Computed values

- tetragonal Zn8Ni4Y (space group #139): r2SCAN volume 14 Å³ per atom
- monoclinic TaAuMg2O6 (space group #11): r2SCAN volume 11 Å³ per atom
- trigonal Ag6CaGe2 (space group #164): r²SCAN+rVV10 volume 19 Å³ per atom
- tetragonal Ga4ZnV5 (space group #123): r2SCAN volume 14 Å³ per atom